With rev-vdW-DF2, we obtain for Au2 Cu2 Mo1 (P-3m1) a N(E) within ~0.2 eV of EF of 0.546 states/eV per atom.

Calculations on InGa3Sb2As2 (Amm2) with HISS yield an electron effective mass m* of 0.05 m_0.

Calculations on F8 Mg1 Nb1 O2 V1 (Cm) with r2SCAN+rVV10 yield a mean atomic volume of 15 Å³/atom.

With DFT-r2SCAN, we obtain for Be1 S2 Zn1 (P-4m2) (+3% axial strain in the [001] direction) an E(ε) − E(0) of 4.002 meV per atom and an applied uniaxial stress (σ > 0 for tension) of 2.782 GPa.

With PET-OMat-S (machine-learned potential), we obtain for Al2 Cu1 Pt1 Ru2 (C2) a shear modulus (VRH average) of 76.89 GPa, a Hill-averaged Young's modulus of 203.5 GPa, a Poisson's ratio (Voigt–Reuss–Hill average) of 0.323, a vL (polycrystal) of 5.377 km/s, a polycrystalline shear wave velocity of 2.747 km/s and a Debye temperature (elastic) of 380.3 K.

With PBEsol+D3(BJ), we obtain for Ge1 Si1 Sn2 (P-6m2) a mean atomic volume of 27 Å³/atom.

Calculations on MnGaGe (P4/nmm) (-2.4% biaxial strain in the (100) plane) with MS-PBEl yield a N(E) within ~0.2 eV of EF of 0.427 states/eV per atom, a spin polarization ratio near the Fermi energy of 32.30 % and a max. atomic spin moment ms of 2.369 Bohr magnetons. Measurements on unstrained MnGaGe (Cu2Sb type, P4/nmm) find an ordered moment of 1.66 μB (for Mn, M(I) site).

With PBE0, we obtain for Pb2 S3 Te1 Zn2 (P3m1) a calculated band gap of 1.7 eV.

Calculations on Br1 Cl1 Fr1 (C2/m) (at p = 4 GPa) with DFT-HSE06 yield a calculated lowest direct bandgap of 3.178 eV.

With r2SCAN+D3(BJ)-ATM, we obtain for lime (CaO) ((111) in-plane biaxial strain of +1.6%, no out-of-plane cell relaxation) a min. optical phonon freq. at Γ (imag. as negative) of 266.6 cm⁻¹, an average high-frequency dielectric constant of 3.514, an orientationally averaged refractive index in the long-wavelength limit of 1.875 and a Δn (ne − no) of -0.007. When unstrained CaO (Fm-3m) is measured, the electronic permittivity is 3.28 (square of refractive index). When unstrained CaO (NaCl type, Fm-3m) is measured, the refractive index is 1.84 (average over various wavelengths).

Calculations on HfSSe (P3m1) (at 1 GPa) with r2SCANh yield a calculated band gap of 1.1 eV.

Calculations on MgPb2I6 (C2/m) (+1.5% uniaxial strain along [010]) with r2SCAN+D3(BJ) yield an E(ε) − E(0) of 0.713 meV per atom and an applied uniaxial stress (σ > 0 for tension) of 0.365 GPa.